Al1 Ge1 Zr1 in P-62m, hexagonal / DFT (LDA) / average DOS within approximately ±0.2 eV of the Fermi level: 0.659 states/eV per atom
Be2 Cd1 Se4 Zn1 in Pm, monoclinic / DFT (r2SCAN) / relative permittivity ε<sub>r</sub> (electronic contribution, averaged over directions): 6.073 / zero-frequency electronic refractive index (directional average): 2.464